Calculated properties

With rev-vdW-DF2, we obtain for the reaction CH2CH* → C2H2* + H* on Al/Ru-terminated RuAl(110) (remark: not checked against measurements) a reaction energy (each species adsorbed separately) of -0.78 eV.
With r2SCAN+rVV10//rev-vdW-DF2, we obtain for CH3CH2I* → CH3CHI* + H*, Ru(0001), 1.9 chd nm⁻² precoverage (1.59 nm² cell, chd: 1,3-cyclohexadiene) (remark: not checked against measurements; an adsorbed state may be short-lived) a reaction energy (each species adsorbed separately) of 1.50 eV.
With HSE06-D3(BJ)//r2SCAN+rVV10, we obtain for the etch step (*Si)2(*SiCl)GeCl + H(g) → (*Si)(*SiCl)GeHCl + *Si• (H• breaking the Ge-Si back bond, from the Ge side) on (100) surface of Si0.5Ge0.5 in the 2×1 reconstruction with one Cl at each end of every dimer (initial-state d(Ge–Cl) = 2.16 Å, d(Ge–Si) = 2.40, 2.41, 2.46 Å, broken bond 2.41 Å, 1.22 nm² surface cell) (remark: not checked against measurements; one random arrangement of the alloy; the product isn't quite the equation's) a reaction energy (from the separated reactants to the product, at the best site found) of -0.71 eV.
With PBE0-D3(BJ) on r2SCAN+rVV10 geometries, we obtain for the reaction La-O + HCl → La-Cl + H-O of one molecule with one La-O bond in a-La2Si2O7 (on average for 3 bonds taken as representative) (remark: the same calculation in r2SCAN+rVV10 missed its lab check on reaction energies; a learned potential made the glass; the search is unsure in glasses with a metal; at some sites the attacked bond doesn't fully break; at some sites it includes a lasting rearrangement of the glass) a reaction energy (from the free gas and the empty glass, negative if favourable) of -0.15 eV.
With HSE06-D3(BJ)//r2SCAN+rVV10, we obtain for the etch step H(g) → H (on the site's neighbour Ge), with the surface's Ge-Ge parted (the first reaction of H• near the Ge-Ge back bond of (*Ge)2GeF2; once the site has reacted with 1 F2) on Ge(111):F (1 F per top Ge) (supercell cross-section 1.25 nm²) (remark: not checked against measurements; an adsorbed atom starts beneath the surface) a reaction energy (from the separated reactants to the product) of -1.09 eV.
With rev-vdW-DF2, we obtain for the elementary step H2(ads) + Cl(ads) → HCl(ads) + H(ads) on Ni/Si-terminated NiSi(111) at a precoverage of 6.9 Cl nm⁻² (cell cross-section 1.16 nm^2) (remark: not checked against measurements; the layer rearranges into a higher form than its reference, and a lower one may exist) a reaction energy (each species adsorbed separately) of 0.55 eV.
Calculations on loss of one H atom from adsorbed CH3N(CH3)CH2CH2N to the surface, forming CH3N(CH2)CH2CH2N* and H*, on Al-terminated Ni2Al3(10-11) with rev-vdW-DF2 (remark: not checked against measurements) yield a reaction energy (each species adsorbed separately) of -0.57 eV.
With rev-vdW-DF2, we obtain for Ni(TMEDA)(C2H5)Cl* + H* → Ni(TMEDA)Cl* + C2H6* on Ni(111) (tmeda: tetramethylethylenediamine) (remark: this method puts whole depositions too far uphill) a reaction energy (each species adsorbed separately) of -0.80 eV.